Computed values

Calculations on GeBi$_{4}$Te$_{7}$ (P$\bar{3}$m1, trigonal) (+3% biaxial strain in the (0001) plane) with DFT-LDA yield a ΔE vs. the undeformed cell of 12.13 meV per atom and an avg. in-plane stress (+ = tension) of 1.982 GPa. Calculations on PbSi$_{7}$C$_{8}$ (R3m, rhombohedral) (-0.5% biaxial strain in the (0001) plane) with PET-OMat-S (machine-learned potential) yield a ΔE vs. the undeformed cell of 0.870 meV per atom and an avg. in-plane stress (+ = tension) of -2.438 GPa. Calculations on CoPt3Al6 (P3m1) (+2.4% biaxial strain in the (0001) plane) with SevenNet-0 (machine-learned potential) yield a ΔE vs. the undeformed cell of 10.67 meV per atom and an avg. in-plane stress (+ = tension) of 4.447 GPa. With PET-OMAD-S (machine-learned potential), we obtain for alpha-Ta$_{5}$Si$_{3}$ (I4/mcm, tetragonal) (-1% biaxial strain in the (110) plane) a ΔE vs. the undeformed cell of 4.066 meV per atom and an avg. in-plane stress (+ = tension) of -4.242 GPa. With MACE-MPA-0 (machine-learned potential), we obtain for ScAlO$_{3}$ (C2/m, monoclinic) (+1.6% biaxial strain in the (001) plane) a ΔE vs. the undeformed cell of 6.114 meV per atom and an avg. in-plane stress (+ = tension) of 5.182 GPa. With GGA-PBEsol, we obtain for AlIn2Ga3As6 (P31m) (+1.5% shear strain between [11-20] and [0001]) a ΔE vs. the undeformed cell of 0.474 meV per atom and a shear stress of 0.415 GPa. With MACE-MPA-0+D3(BJ) (machine-learned potential), we obtain for MgCdZnO$_{3}$ (P2$_{1}$, monoclinic) (+3% biaxial strain in the (001) plane) a ΔE vs. the undeformed cell of 7.720 meV per atom and an avg. in-plane stress (+ = tension) of 2.687 GPa. With PET-OMat-S (machine-learned potential), we obtain for SnSi$_{5}$Ge$_{6}$ (P3m1, trigonal) (+1.5% biaxial strain in the (0001) plane) a ΔE vs. the undeformed cell of 4.885 meV per atom and an avg. in-plane stress (+ = tension) of 2.188 GPa. With SevenNet-l3i5 (machine-learned potential), we obtain for Fe$_{6}$PtGe (P4/mmm, tetragonal) (-2.4% uniaxial strain along [001], other dimensions held) (remark: doubtful: it relaxed to a cell whose proportions differ from the given one's by over 8%) a ΔE vs. the undeformed cell of 4.087 meV per atom and an applied uniaxial stress (σ > 0 for tension) of -4.355 GPa. Calculations on ScCu3In2O6 (C2/m) (+1.2% biaxial strain in the (001) plane) with GGA-PBEsol yield a ΔE vs. the undeformed cell of 1.974 meV per atom and an avg. in-plane stress (+ = tension) of 2.179 GPa. Calculations on MnPtTe2 (Imm2) (+1.2% biaxial strain in the (001) plane) with PET-OMat-S (machine-learned potential) yield a ΔE vs. the undeformed cell of 1.610 meV per atom and an avg. in-plane stress (+ = tension) of 0.957 GPa. With rigid-ion Morse (force field), we obtain for TiSi$_{2}$O$_{6}$ (C222, orthorhombic) (-1.2% biaxial strain in the (100) plane) a ΔE vs. the undeformed cell of 2.417 meV per atom and an avg. in-plane stress (+ = tension) of -2.066 GPa.